DFT results

* Y2ZnO4 (yttrium zinc oxide) (C2/m), n-type carriers: HSE06 with spin–orbit coupling Seebeck coefficient at 300 K (doping 1e+18 per cm³) -416 μV/K, Seebeck coefficient at 300 K (doping 1e+19 per cm³) -225 μV/K, Seebeck coefficient at 300 K (doping 1e+20 per cm³) -75 μV/K
* InAlO3 (indium aluminum oxide) (R-3), hole carriers: HSE06 with spin–orbit coupling Seebeck coefficient at 300 K (doping 1e+18 per cm³) 750 μV/K, Seebeck coefficient at 300 K (doping 1e+19 per cm³) 552 μV/K, Seebeck coefficient at 300 K (doping 1e+20 per cm³) 354 μV/K, Seebeck coefficient at 300 K (doping 1e+21 per cm³) 166 μV/K